First-principles data

* SnSiO4 (I-4m2): DFT (PBEsol) E_f -2.05 eV per atom
* Ta2Ni3 (P4/nmm): DFT (r2SCAN) E_f -0.28 eV per atom
* Th2CuAgP2O2 (P-4m2): DFT (r2SCAN) E_f -2.12 eV per atom
* niobium arsenide (NbAs) (I4_1md): PET-MAD-S 1.6 (machine-learned potential) E_f -0.79 eV per atom
* BaPdRuSiGe (C222), periodic 1/1 multilayer: rMS-RPBEl E_f -0.61 eV per atom
* Zr6Si2BC (C2/m), periodic 1/1 multilayer: r2SCAN-L (remark: doubtful: it includes the strain energy of another functional's geometry) E_f -0.74 eV per atom
* AlGaTe2 (P4/mmm), periodic 1/1 multilayer: SevenNet-0 (machine-learned potential) E_f -0.19 eV per atom
* Pb2CdS3 (Immm): hybrid DFT (HSE06) E_f -0.58 eV per atom
* VZnAlGa (I-4m2), periodic 1/1 multilayer: RPA@r2SCAN E_f -0.16 eV per atom
* Hf4Os2Al3In3 (P-6m2), periodic 1/1 multilayer: DFT-LDA (remark: doubtful: it includes the strain energy of another functional's geometry) E_f -0.25 eV per atom
* Ba3Sr3Sn2O2 (R-3m), periodic 2/2 multilayer: DFT (PBEsol) E_f -1.54 eV per atom
* HfZrTi2Ge2 (P2_1/m), periodic 2/2 multilayer: DFT (PBEsol) E_f -0.78 eV per atom
* Mg2NiAl (P63/mmc): DFT (r2SCAN) E_f -0.22 eV per atom
* Cu3Sn (I4/mmm): hybrid DFT (HSE06) E_f -0.02 eV per atom [measured: Cu3Sn (ε): formation enthalpy -31 kJ/mol, or -0.081 eV/atom (298 K)]
* TaNbPt (Fmmm): DFT (PBEsol) E_f -0.42 eV per atom
* Hf6GeBi2 (P-6): PET-MAD-S 1.6 (machine-learned potential) E_f -0.29 eV per atom